ScInN2 (space group P4/mmm) was studied in DFT (LDA) (remark: doubtful: it includes the strain energy of another functional's geometry), where its formation enthalpy equals -1.11 eV/atom.

C1 Hf2 Si1 (space group Pmmn, no. 59) (at p = 3 GPa) was studied in DFT-r2SCAN, where its volume equals 15.4 Å3/atom.